Simulation summary

Compound; Space group; Method; Remark; Energy of formation [eV/atom]
Al₃B₅P₈; Pmm2, No. 25; r2SCAN; doubtful: it includes the strain energy of another functional's geometry; 0.1
CuIr; P6̄m2, No. 187; PET-OMat-S (machine-learned potential); -; 0.1
ordered Sn₀.₂₅Si₀.₇₅; Fmm2, No. 42; PBE; -; 0.2
Zr4Ti3N7; C2/m; MACE-MPA-0 (machine-learned potential); -; -1.7